Calculated properties

TeSe₃O₈ (Ama2, No. 40) (uniaxial [010] strain of -1%) was studied in r²SCAN+D3(BJ), where its strain energy Es equals 0.134 meV atom⁻¹ and its axial stress under uniaxial loading (tensile positive) equals -0.284 GPa.
Within MACE-MPA-0 (machine-learned potential), SrNiRuGe₂ (I4̄m2, No. 119) ((001) in-plane biaxial strain of +3%, no out-of-plane cell relaxation) is found to have a strain energy Es of 16.49 meV atom⁻¹ and a mean biaxial stress (tension positive) of 4.410 GPa.
Within PET-OMAD-S (machine-learned potential), AlBP₂ (P4̄m2, No. 115) ((001) biaxial strain, ε = +1%) is found to have a strain energy Es of 1.762 meV atom⁻¹ and a mean biaxial stress (tension positive) of 1.778 GPa.
ordered Si₀.₅Sn₀.₅ (P3m1, No. 156) ((101̄0) biaxial strain, ε = +1.2%) was studied in GFN1-xTB (tight binding), where its strain energy Es equals 2.072 meV atom⁻¹ and its mean biaxial stress (tension positive) equals 1.081 GPa.
Within EAM (force field), L21 Co₂FeAl (uniaxial [111] strain of -0.75%) is found to have a strain energy Es of 0.553 meV atom⁻¹ and an axial stress under uniaxial loading (tensile positive) of -1.974 GPa.
SrTa₂O₆ (C2/m, No. 12) (+3.6% [100]/[010] shear strain) was studied in r²SCAN+D3(BJ)+SOC, where its strain energy Es equals 2.864 meV atom⁻¹ and its shear stress τ equals 1.755 GPa.
CdSb2 (I4122) (-0.75% biaxial strain in the (110) plane) was studied in MACE-MPA-0 (machine-learned potential), where its strain energy Es equals 0.725 meV atom⁻¹ and its mean biaxial stress (tension positive) equals -0.466 GPa.
Within PBEsol, NaAgF₆ (R3̄, No. 148) (uniaxial [11̄00] strain of +1%) is found to have a strain energy Es of 0.040 meV atom⁻¹ and an axial stress under uniaxial loading (tensile positive) of 0.088 GPa.
Li₂Mg₂TlGaO₆ (C2, No. 5) ((001) biaxial strain, ε = +0.75%) was studied in MACE-MPA-0 (machine-learned potential), where its strain energy Es equals 0.881 meV atom⁻¹ and its mean biaxial stress (tension positive) equals 1.802 GPa.
gamma′-Ni₄N ((001) biaxial strain, ε = -1.6%) was studied in PET-OMat-S (machine-learned potential), where its strain energy Es equals 6.295 meV atom⁻¹ and its mean biaxial stress (tension positive) equals -6.289 GPa.
Within r2SCAN, K₂AgSb (Cmcm, No. 63) (uniaxial [100] strain of -0.75%) is found to have a strain energy Es of 0.228 meV atom⁻¹ and an axial stress under uniaxial loading (tensile positive) of -0.288 GPa.
ordered Sn₀.₈Ge₀.₂Te (I4, No. 79) (+1.12% [100]/[001] shear strain) was studied in r2SCAN, where its strain energy Es equals -1.452 meV atom⁻¹ and its shear stress τ equals -0.249 GPa.
SiGe (P4322) (+2.4% uniaxial strain along [001], other dimensions held) was studied in PBEsol, where its strain energy Es equals 5.177 meV atom⁻¹ and its axial stress under uniaxial loading (tensile positive) equals 3.227 GPa.
BeH₂ (I4̄2d, No. 122) (uniaxial [100] strain of -3.6%) was studied in r2SCAN, where its strain energy Es equals 2.236 meV atom⁻¹ and its axial stress under uniaxial loading (tensile positive) equals -2.184 GPa.
Within rev-vdW-DF2, BaTiNb₂O₈ (P3̄m1, No. 164) (uniaxial [112̄0] strain of +3%) is found to have a strain energy Es of 3.746 meV atom⁻¹ and an axial stress under uniaxial loading (tensile positive) of 2.423 GPa.
wurtzite AlN (P63mc) (+0.75% shear strain between [0001] and [1-100]) was studied in r2SCAN, where its strain energy Es equals 0.224 meV atom⁻¹ and its shear stress τ equals 0.930 GPa.
GaAs (P4₂/mnm, No. 136) ((001) biaxial strain, ε = +2.4%) was studied in Tersoff (force field), where its strain energy Es equals 6.306 meV atom⁻¹ and its mean biaxial stress (tension positive) equals 1.831 GPa.
ScInSe₂ (P6₃/mmc, No. 194) ((0001) biaxial strain, ε = +1%) was studied in r²SCAN-L, where its strain energy Es equals 1.150 meV atom⁻¹ and its mean biaxial stress (tension positive) equals 0.830 GPa.
HT-LiCoO₂ (uniaxial [11̄00] strain of +3.6%) was studied in PET-MAD-S 1.6+D3(BJ) (machine-learned potential), where its strain energy Es equals 9.794 meV atom⁻¹ and its axial stress under uniaxial loading (tensile positive) equals 11.09 GPa.
Within rev-vdW-DF2, AgHg₂InSe₄ (I4̄2m, No. 121) ((001) in-plane biaxial strain of -3%, no out-of-plane cell relaxation) is found to have a strain energy Es of 17.50 meV atom⁻¹ and a mean biaxial stress (tension positive) of -3.369 GPa.
Within MS0, NbRhGe (F4̄3m, No. 216) (uniaxial [110] strain of +1.5%) is found to have a strain energy Es of 2.542 meV atom⁻¹ and an axial stress under uniaxial loading (tensile positive) of 3.222 GPa.
Within PET-MAD-S 1.6 (machine-learned potential), Fr4Na4Te3Se (I4mm) (+3% uniaxial strain along [110]) is found to have a strain energy Es of 1.942 meV atom⁻¹ and an axial stress under uniaxial loading (tensile positive) of 0.555 GPa.
LiO (C2/m, No. 12) (uniaxial [010] strain of -3.6%) was studied in LDA, where its strain energy Es equals 3.375 meV atom⁻¹ and its axial stress under uniaxial loading (tensile positive) equals -3.258 GPa.
Mg3BN3 (P4/mmm) (+1.6% biaxial strain in the (001) plane, other dimensions held) was studied in optB88-vdW, where its strain energy Es equals 4.392 meV atom⁻¹ and its mean biaxial stress (tension positive) equals 4.031 GPa.
anatase TiO₂ (I4₁/amd, No. 141) (+4.5% [001]/[100] shear strain) was studied in GFN1-xTB (tight binding), where its strain energy Es equals 2.744 meV atom⁻¹ and its shear stress τ equals 2.034 GPa.
rock-salt GaN (uniaxial [001] strain of -2%) was studied in PET-OMAD-S (machine-learned potential), where its strain energy Es equals 2.969 meV atom⁻¹ and its axial stress under uniaxial loading (tensile positive) equals -5.184 GPa.
antifluorite Mg₂Si (uniaxial [001] strain of -3.6%) was studied in SCAN, where its strain energy Es equals 10.94 meV atom⁻¹ and its axial stress under uniaxial loading (tensile positive) equals -4.600 GPa.
Within MACE-MPA-0 (machine-learned potential), Sn2Pb3Se2Te3 (R3m) (-1.6% uniaxial strain along [1-100]) is found to have a strain energy Es of 1.014 meV atom⁻¹ and an axial stress under uniaxial loading (tensile positive) of -0.618 GPa.
Within HSE06, rock-salt SnSe (uniaxial [110] strain of +1.2%) is found to have a strain energy Es of 0.712 meV atom⁻¹ and an axial stress under uniaxial loading (tensile positive) of 0.707 GPa.
Within PBEsol, HgZn₂SeTe₂ (Imm2, No. 44) (uniaxial [010] strain of +1%) is found to have a strain energy Es of 0.500 meV atom⁻¹ and an axial stress under uniaxial loading (tensile positive) of 0.570 GPa.
Sr₂OPo (P4/nmm, No. 129) (+4.5% [001]/[110] shear strain) was studied in PET-MAD-S 1.6 (machine-learned potential), where its strain energy Es equals 2.161 meV atom⁻¹ and its shear stress τ equals 0.587 GPa.
Tl₂ZrCl₄IBr (Cm, No. 8) ((001) biaxial strain, ε = +4.5%) was studied in PBEsol, where its strain energy Es equals 8.165 meV atom⁻¹ and its mean biaxial stress (tension positive) equals 0.829 GPa.